Q: What does HSE give for ordered Ge0.125Si0.875C (P3m1)?
A: The density is 3.62 g/cm³ and the E_compound − E_competing phases is 55 meV per atom.

Task: estimate the r²SCAN+U result for Pb2NiO4 (P4122).
Answer: density 8.73 g/cm³

Task: estimate the r²SCAN result for CuAl4BSe8 (F-43m).
Answer: density 4.90 g/cm³, E_compound − E_competing phases 156 meV per atom and atomisation energy per atom 3.83 eV atom⁻¹

Q: What does r²SCAN give for Be7B3 (Im-3m)?
A: The density is 2.09 g/cm³, the E_compound − E_competing phases is 196 meV per atom, the atomisation energy per atom is 4.37 eV atom⁻¹ and the total DOS at the Fermi energy is 0.14 per eV per atom.

Task: estimate the r²SCAN result for La2(SeO3)3 (Cc).
Answer: density 5.08 g/cm³, E_compound − E_competing phases 5 meV per atom and atomisation energy per atom 4.97 eV atom⁻¹

Task: estimate the r²SCAN result for ScAl3O6 (C2/m).
Answer: density 2.50 g/cm³, E_compound − E_competing phases 72 meV per atom and atomisation energy per atom 6.56 eV atom⁻¹

Task: estimate the r²SCAN result for HoTm6S8 (Fm-3m).
Answer: density 7.55 g/cm³, E_compound − E_competing phases 3 meV per atom and total DOS at the Fermi energy 0.30 per eV per atom

Q: What does r²SCAN give for Gd2ReMnB4 (P21/m)?
A: The density is 9.68 g/cm³, the E_compound − E_competing phases is 28 meV per atom, the atomisation energy per atom is 5.91 eV atom⁻¹ and the total DOS at the Fermi energy is 0.42 per eV per atom.

Task: estimate the r²SCAN result for YSc7O7 (F-43m).
Answer: density 4.68 g/cm³, E_compound − E_competing phases 106 meV per atom, atomisation energy per atom 6.38 eV atom⁻¹ and total DOS at the Fermi energy 0.57 per eV per atom

Q: What does r²SCAN+rVV10 give for V6GaAs (P4/mmm)?
A: The density is 6.92 g/cm³, the E_compound − E_competing phases is 172 meV per atom, the atomisation energy per atom is 4.69 eV atom⁻¹ and the total DOS at the Fermi energy is 0.89 per eV per atom.

Q: What does r²SCAN give for BeCdZn2P4 (P21)?
A: The density is 4.56 g/cm³, the E_compound − E_competing phases is 118 meV per atom and the atomisation energy per atom is 2.85 eV atom⁻¹.

Q: What does r²SCAN give for Sc3TiTa (Pnma)?
A: The density is 5.59 g/cm³, the E_compound − E_competing phases is 113 meV per atom, the atomisation energy per atom is 4.83 eV atom⁻¹ and the total DOS at the Fermi energy is 0.62 per eV per atom.

Task: estimate the r²SCAN result for Rb2HgZn2GeTe6 (C2/c).
Answer: density 5.12 g/cm³, E_compound − E_competing phases 10 meV per atom and atomisation energy per atom 2.48 eV atom⁻¹

Q: What does r²SCAN give for Sc3MgZr4CrTc15 (P3m1)?
A: The density is 8.45 g/cm³, the atomisation energy per atom is 5.86 eV atom⁻¹ and the total DOS at the Fermi energy is 0.898 per eV per atom.

Task: estimate the rev-vdW-DF2 result for Y3C12Se2 (P-3m1).
Answer: density 4.34 g/cm³, E_compound − E_competing phases 75 meV per atom and total DOS at the Fermi energy 0.23 per eV per atom

Task: estimate the r²SCAN result for AgBi5S8 (C2/m).
Answer: density 6.53 g/cm³, E_compound − E_competing phases 2 meV per atom and atomisation energy per atom 3.11 eV atom⁻¹

Q: What does r²SCAN+U give for CuPd4O5 (P42/m)?
A: The density is 7.78 g/cm³ and the total DOS at the Fermi energy is 0.121 per eV per atom.

Task: estimate the r²SCAN+rVV10 result for ilmenite-type TiSnO3.
Answer: density 4.69 g/cm³, E_compound − E_competing phases 27 meV per atom and atomisation energy per atom 5.97 eV atom⁻¹

Task: estimate the r²SCAN result for ordered CaLaAgSe1.5S1.5 (Pmn21).
Answer: density 5.29 g/cm³, E_compound − E_competing phases 45 meV per atom and atomisation energy per atom 4.67 eV atom⁻¹

Q: What does r²SCAN give for DyAlB4 (Pbam)?
A: The density is 6.34 g/cm³, the E_compound − E_competing phases is 9 meV per atom and the total DOS at the Fermi energy is 0.11 per eV per atom.

Task: estimate the r²SCAN result for Mg2AgB3 (R-3m).
Answer: density 4.47 g/cm³, E_compound − E_competing phases 37 meV per atom, atomisation energy per atom 4.30 eV atom⁻¹ and total DOS at the Fermi energy 0.21 per eV per atom

Task: estimate the r²SCAN result for Ti2TaGaH (P4/mmm).
Answer: density 8.57 g/cm³, E_compound − E_competing phases 106 meV per atom, atomisation energy per atom 4.85 eV atom⁻¹ and total DOS at the Fermi energy 0.71 per eV per atom

Task: estimate the r²SCAN+U result for MgCrP2O7 (C2).
Answer: density 3.43 g/cm³ and E_compound − E_competing phases 25 meV per atom

Task: estimate the r²SCAN+rVV10 result for LiMgTaO3 (Cm).
Answer: density 7.60 g/cm³, atomisation energy per atom 5.90 eV atom⁻¹ and total DOS at the Fermi energy 0.164 per eV per atom